aluminum nitride (AlN), defect pair of magnesium replacing aluminum and silicon replacing aluminum, charge +1, spin 1/2, about C1 symmetry, nucleus: Al with 4 N at 1.89 to 1.90 Å, 2.87 Å from the atom with the most spin by HSE → ∫(ρ↑ − ρ↓) dV over the atom's Voronoi cell -0.004 electrons, s-orbital spin population in the atom's PAW sphere 0.001 electrons, site-projected net spin of p character (PAW sphere) -0.001 electrons, N_d↑ − N_d↓ in the atom's PAW sphere -0.001 electrons
2H-molybdenum diselenide, gadolinium replacing molybdenum by DD-RSH-CAM (remark: a charge may not be stable; this method missed its lab check) → lower limit of the stable charge states -3 e
the reaction Rh(CH2CHCHCH2)Cp(g) + 47/6 O3(g) → Rh(s) + 9 CO2(g) + 11/2 H2O(g) by optB88-vdW//rev-vdW-DF2 (remark: this method missed its lab check, putting depositions too far uphill) → reaction energy without zero-point or thermal corrections -60.78 eV, Gibbs reaction energy at 200 °C, all gases at 1 bar each -64.10 eV, Gibbs reaction energy at 300 °C, all gases at 1 bar each -64.87 eV, Gibbs reaction energy at 400 °C, all gases at 1 bar each -65.63 eV
adsorbate-free Nb(110) surface, ordered monolayer of the carboxylic acid C11H5F17O2 (R-COOH → RCOO* + ½ H2, R = 1H,1H,2H,2H-perfluorodecyl), coverage 3.26 molecules nm⁻², 1 per surface cell by optB88-vdW on rev-vdW-DF2 geometries (remark: not checked against measurements; noisy by about 0.05 eV) → substrate work function before coating 4.70 eV
monoclinic (P21/c) HfO2 with Ba on 6.25% of the cation sites and W on 6.25% of the cation sites, stress-free, one quasi-random Hf28Ba2W2O64 cell by GGA-PBEsol (remark: not checked against measurements) → short lattice constant of the pseudocubic cell 5.170 Å, intermediate-length cell edge in the pseudocubic setting 5.178 Å, longest pseudocubic lattice parameter 5.370 Å
amorphous Zn2SiO4, reaction Si-O + NH3 → Si-NH2 + H-O of one molecule with one Si-O bond, at one 1.63 Å bond picked as typical, with the attacked Si bonded to 4 O, and the leaving O to 1 Si and 2 Zn at angles of 124° and 129° to the bond by r²SCAN on r²SCAN+rVV10 geometries (remark: barely checked against measurements; a learned potential made the glass; other bonds change too; probably about 0.2 eV too low, to judge by coupled cluster on molecules; the search is unsure in glasses with a metal; the attacked bond doesn't fully break; counted from a lower form of the glass) → TS energy (relative to the isolated molecule and bare glass) 2.19 eV
InGaZnO4 in a low-density amorphous state at 5.24 g/cm³, O atom (neighbours Ga at 1.85 Å (which has 5 O), Zn at 1.85 Å (4 O), In at 2.11 Å (5 O)), defect-free quenched configuration #7, spectral broadening 1 eV, measured ZnO peak used as the energy calibration standard by LAK with a full core hole on r²SCAN geometries (remark: such values missed their lab check; a learned potential made the glass) → O K-edge absorption threshold (taken at a cross-section of 0.25 Mb) 532.38 eV, O K-edge XAS intensity-weighted average energy (IWAE, 528–548 eV) 538.25 eV, O K-edge XAS peak position (1st of 2 peaks) 535.8 eV, absorption peak position E_peak at the O K edge (peak 2 of 2) 544.6 eV
bixbyite In2O3 [Ia-3], N on O's site, charge -1, no free-carrier scattering, 1e20 defects/cm³ by PBEsol (partly with r²SCAN force constants) + T-matrix and Boltzmann transport (remark: the same calculation in r2SCAN missed its lab check on dopants that give free carriers; the defect's scattering is probably a little low) → suppression of the phonon thermal conductivity at 300 K 1.6 %, 1/κ_defective − 1/κ_pristine at 300 K 1.3 m K/kW
the gas-phase abstraction Cu(Me-amd) + NH2 → Cu(CH3NC(CH3)NCH2) + NH3, Me-amd: N,N'-dimethylacetamidinate by transition-state theory with Eckart tunneling on PW6B95-D3(BJ)//ωB97X-D3(BJ) (remark: not checked against measurements; in ωB97M-V at 300 °C it's limited by collisions, so only an upper bound; overstated, as the saddle lies below the reactants; the pair may be trapped as a complex) → decadic logarithm of the reaction rate constant in cm³ per molecule per second at 100 °C in the high-pressure limit -9.2, decadic logarithm of the reaction rate constant in cm³ per molecule per second at 200 °C in the high-pressure limit -9.2, decadic logarithm of the reaction rate constant in cm³ per molecule per second at 300 °C in the high-pressure limit -9.1, decadic logarithm of the reaction rate constant in cm³ per molecule per second at 400 °C in the high-pressure limit -9.1
titanium dioxide (TiO2) [No. 136], brittle cleavage parallel to the (001) crystallographic plane, rutile phase, mixed Ti/O termination on both faces, cut through a 1.48 Å interlayer gap by r²SCAN → tensile stress across the cleavage plane when rigidly opened by 0.15 Å 24.4 GPa, tensile stress across the cleavage plane when rigidly opened by 0.3 Å 36.3 GPa, tensile stress across the cleavage plane when rigidly opened by 0.45 Å 40.2 GPa, tensile stress across the cleavage plane when rigidly opened by 0.49 Å 40.4 GPa, tensile stress across the cleavage plane when rigidly opened by 0.6 Å 39.4 GPa, tensile stress across the cleavage plane when rigidly opened by 0.8 Å 34.9 GPa
an O vacancy with added N near the interface of amorphous HfO2 on amorphous InGa3Zn2O8, 5.8 Å into the amorphous HfO2 from interface 1 by HSE (remark: one site in one model) → integrated spin density in charge state +5 0.00 μB, nearest-neighbour distance of the N atom (N–O), q = +5 1.208 Å, partial charge of the nitrogen atom from intrinsic atomic orbitals, charge state +5 0.33 e
shorted FeCAP made of (001)-oriented Pca21 Hf0.5Zr0.5O2 and Mo(110) electrodes, 8 cation planes thick, ordered alloy, bcc Mo strained to fit the film, abrupt single-domain model, polarization counted from cubic fluorite, with 1 O added for each outermost cation at its top interface, polarized toward the top interface by RPBE on r²SCAN+rVV10 geometries (remark: not checked against measurements) → out-of-plane electric field E_film (negative if opposed to the polarization P) 0.1 MV/cm
a shorted capacitor of polar (Pca21) Hf0.5Zr0.5O2 (001) between Si-ended CoSi2(001) electrodes, 8 cation planes thick, ordered alloy, fluorite-type CoSi2 strained to fit the film, abrupt single-domain model, polarization counted from cubic fluorite, with 1/2 O added and 1/2 H added for each outermost cation at its top interface, polarized toward the top interface by PBEsol on r²SCAN+rVV10 geometries (remark: not checked against measurements; the electrode is strained by up to 5.1%; an electrode reconstructed; includes any change in the interface's reconstruction) → reaction energy for hydroxylating the stoichiometric interface from O2 and H2 at 0 K, uncorrected -3.86 eV per OH added
CoH(PF3)4 adsorbed on the mixed cobalt/silicon-terminated (100) face of CoSi already covered with 2.6 N(CH3)2 species per square nanometer, periodic surface cell of 1.56 square nanometres by rev-vdW-DF2 (remark: it may split as it lands) → q_Bader(ads) -0.08 e, adsorption-induced work function change 0.10 eV, highest unscaled harmonic adsorbate frequency ω_max 1994 cm-1
ditantalum silicide (Ta2Si) [No. 140], freestanding [001]-oriented nanowire, 0.98 nm in diameter,, longitudinal transport at 300 K, one 24-atom Ta16Si8 unit per period by RPBE on rescaled r²SCAN geometries (remark: not checked against measurements; partly reconstructed from the ideal cut; functionals differ widely on its moments) → ballistic conductance for a Fermi level shift of -0.2 eV 3.04 G₀, ballistic conductance for a Fermi level shift of -0.1 eV 2.71 G₀, ballistic conductance for a Fermi level shift of +0.1 eV 2.94 G₀, ballistic conductance for a Fermi level shift of +0.2 eV 2.81 G₀
β-gallium oxide [No. 12], potassium replacing gallium, octahedral Ga site, -2 charge state, free-carrier scattering neglected, directionally averaged by PBEsol (partly with r²SCAN force constants) + T-matrix and Boltzmann transport (remark: the same calculation in r2SCAN missed its lab check on dopants that give free carriers; the defect's scattering is probably a little low) → defect concentration for a 10% reduction in lattice thermal conductivity at 300 K 3.2e+19 cm⁻³, defect concentration for a 50% reduction in lattice thermal conductivity at 300 K 5.3e+20 cm⁻³
Si-terminated hexagonal MoSi2(10-11) with subsurface interstitial O, O adlayer at 5.6 at./nm² (4 at./cell), most weakly held atom buried at its energetically preferred site no more than 2.15 Å down, rest of the layer still on the surface by r²SCAN+rVV10 on rescaled rev-vdW-DF2 geometries (remark: the same calculation in rev-vdW-DF2 missed its lab check on pure metals) → energy difference ΔE with respect to O at the surface adsorption site 1.99 eV
CH4 adsorbed on fluorinated hexagonal La2O3(0001), with 15.0 F per nm², coverage 0.83 per nm², intact by ωB97M-V//r²SCAN+rVV10 (remark: not checked against measurements; one of several forms of this termination; the surface is metastable, as it has a lower form) → adsorbate binding energy E_b (more negative = stronger binding) -0.22 eV
monoclinic hafnium oxide, defect pair of nitrogen replacing oxygen and titanium replacing hafnium, charge 0, spin 1/2, on the O site with 3 Hf at a mean 2.08 Å, about C1 symmetry, nucleus: O with 1 Ti at 1.87 Å and 2 Hf at 2.12 to 2.19 Å, 2.65 Å from the atom with the most spin by r²SCAN on HSE06 geometries (remark: this charge is never the stable one; in a test radical the isotropic part was over 25% off the all-electron value) → ¹⁷O A_iso -16.9 MHz, axial component of the ¹⁷O hyperfine tensor, (A∥ − A_iso)/2 -10.5 MHz
amorphous In-Ga-Zn oxide (In:Ga:Zn = 4:1:1), Zn atom (bonded to 3 O; to 4 O without the defect; 2.43 Å from the defect) at interstitial H (charge -1; as a hydroxyl; nearest metals Zn at 2.4 Å, In at 2.5 Å, Zn at 2.7 Å, In at 2.8 Å and In at 3.0 Å) by HSE06 on r²SCAN geometries (remark: such values missed their lab check; a learned potential made the glass; it may ionize in a larger cell; metals trap two of the electrons, and in HSE06 such forms are almost never as stable as charge +1) → ⁶⁷Zn quadrupole coupling constant (C_Q) 18.9 MHz
O vacancy close to the Ge(001)/HfO2 interface, 0.4 Å into the amorphous HfO2 from interface 1, the upper (001) face of Ge against HfO2, at a site bonded to 2 Ge + 1 Hf by HSE (remark: one site in one model; one charge is only metastable; a nearby site is lower; a lower state of another sort isn't counted; includes a wider rearrangement of the stack; the carrier is trapped on other atoms nearby; a lower structure may be missing; a broken-symmetry spin state; this method missed its lab check) → energy of the +2/+1 charge transition level above the valence-band maximum of germanium -0.10 eV, energy from the +2/+1 defect level up to the conduction band minimum of germanium 0.77 eV, ε(+2/+1) − E_VBM, a-HfO2 1.79 eV, E_C − E_t (+2/+1, a-HfO2) 3.76 eV
NbAs [I41md], free-standing 0.68 nm thick (112) film, 6 atomic layers, unlike faces with the top one Nb-terminated, with 3.2 Cl atoms/nm² adsorbed in an ordered layer on the top face, 300 K, current along [11-1] by r²SCAN (remark: not checked against measurements; magnetic here, unlike the bulk, perhaps spuriously; functionals differ widely on its moments; very sensitive to the Fermi level) → ballistic-limit G/W 0.512 G₀/nm, specific ballistic conductance G_b/A 0.0584 ×10¹⁵ S/m², conductance per unit cross section relative to bulk in the ballistic limit 1.97, conductivity normalised by its bulk value at the same constant τ 0.972, majority-spin ballistic conductance fraction G_maj/(G_maj + G_min) 80 %
gaseous Sn(allyl)Me3, name: (allyl)trimethyltin by binary-encounter-Bethe (BEB) theory on G0W0 levels//ωB97X-D3(BJ) (remark: not checked against measurements) → electron-impact ionization rate constant (Maxwellian EEDF, T_e = 2 eV) 7e-16 m³/s, electron-impact ionization rate constant (Maxwellian EEDF, T_e = 3 eV) 5.3e-15 m³/s, electron-impact ionization rate constant (Maxwellian EEDF, T_e = 5 eV) 3.3e-14 m³/s, electron-impact ionization rate constant (Maxwellian EEDF, T_e = 10 eV) 1.7e-13 m³/s
W [Pm-3n], Ge migration by the vacancy mechanism, on W's site, paired with a vacancy of W by RPBE on r²SCAN geometries (remark: the same calculation in r2SCAN missed its lab check on differences between solutes) → diffusion activation energy at the equilibrium vacancy concentration 5.74 eV, diffusion activation energy at constant vacancy concentration 2.28 eV
bilayer of α-In2Se3-type In2Te3 (fourfold side up) on α-In2Se3-type In2Te3 (fourfold side down) midway between AbBcA BaCcB and AbBcA CbAaC stacking, stacking written from the bottom layer up, anion sites capitalized by r²SCAN+rVV10 (remark: not checked against measurements; a layer's own planes slip at some shifts, so it may keep its form only by symmetry) → energy difference relative to the AbBcA BaCcB stacking configuration 27.25 meV per unit cell, van der Waals gap (distance between facing atomic planes) 3.399 Å
ScAl7N8 [No. 8], cadmium replacing aluminum, ordered compound, not a random alloy, Wyckoff site 2a, 4 × N at d_avg = 1.91 Å by r²SCAN with HSE06 band edges (remark: such peaks were too low in GaN; this method missed its lab check on levels) → PL peak position for radiative electron capture by the 0 charge state 3.68 eV
GaAs(110), with one OH on each top Ga and one H on each top As, band of the Ga-O stretch of OH bonded to Ga (4 modes per cell) at the reacting site after the step O-H* + MoO2Cl2 → O-MoO2Cl* + HCl, 1.4 nm² cell by rev-vdW-DF2 (remark: the product may have lower forms) → intensity-weighted centroid of the harmonic frequencies 600 cm-1
reaction of W(CH3)6 with CH3OH to form W(CH3O)(CH3)5 and CH4 in the gas phase by transition-state theory with Eckart tunneling on PW6B95-D3(BJ)//ωB97X-D3(BJ) (remark: the same calculation in ωB97M-V missed its lab check on rates) → decadic logarithm of the reaction rate constant in cm³ per molecule per second at 100 °C in the high-pressure limit -21.5, decadic logarithm of the reaction rate constant in cm³ per molecule per second at 200 °C in the high-pressure limit -20.3, decadic logarithm of the reaction rate constant in cm³ per molecule per second at 300 °C in the high-pressure limit -19.5, decadic logarithm of the reaction rate constant in cm³ per molecule per second at 400 °C in the high-pressure limit -18.8
protolysis reaction Co(CH2CHCH2)(CO)3(g) + HN(CH3)2(g) → Co(N(CH3)2)(CO)3(g) + CH3CHCH2(g) by PBE0-D3(BJ)//ωB97X-D3(BJ) (remark: the same calculation in ωB97M-V missed its lab check on activation energies) → H(TS) − H(separated reactants) at 298 K on the triplet (S = 1) surface 119.4 kJ mol⁻¹
freestanding (100)-oriented tetragonal Hf0.5Zr0.5O2 (P42/nmc) thin film with a thickness of 8 cation layers, alternating Hf/Zr planes, NH replacing O at a coverage of 1 per 37 Å² per side, indexed to a 3.6 × 3.6 × 5.2 Å cell by one-shot HSE06 on r²SCAN+rVV10 orbitals and geometries (remark: not checked against measurements; it may have no barrier to the lower form; only metastable) → γ_surf (mean of both faces, relative to the crystal and free NH3 and H2O at 0 K) 1.87 J m⁻², E_form referenced to monoclinic P21/c bulk and free molecular NH3 and H2O at 0 K 666.6 meV per cation
hafnon (hafnium silicate), cobalt replacing hafnium, charge -3, spin 1, about C2v symmetry, nucleus: O with 1 Si at 1.60 Å, 1 Hf at 2.10 Å and 1 Co at 2.15 Å, 2.15 Å from the atom with the most spin, mean of 2 alike by r²SCAN on HSE06 geometries → eQV_zz/h at the ¹⁷O nucleus -2.33 MHz, ∫(ρ↑ − ρ↓) dV over the atom's Voronoi cell 0.011 electrons
Co substituting for Al at the coincidence interface of Al3Sc(111) with N-terminated TiN(111), one impurity atom per 0.87 nm², near-coincidence match of 1:4 surface cells, in-plane rotation 0°, misfit accommodated by straining TiN -3.4% and -3.4% by RPBE (remark: not checked against measurements; an idealized interface, with no sites tried inside the TiN) → energy of the solute at its most stable segregation site minus that on a substitutional site in bulk Al3Sc 0.00 eV